In1 La1 N1 Sc2 in P4/mmm; r²SCAN; average volume per atom: 21.2 Å3/atom
orthorhombic LaInO3 in Pnma, -2.25% uniaxial strain along [100]; r²SCAN; total energy per atom referenced to zero strain: 3.546 meV/atom; applied uniaxial stress (σ > 0 for tension): -3.546 GPa
Ru3 W5 in P4/mmm; GGA-PBEsol; E_f: 0.29 eV atom⁻¹
W3Ge2Si4 in C222; HSE06 (remark: doubtful: the gap is so narrow that the bands may be inverted); electron band mass: 0.36 m₀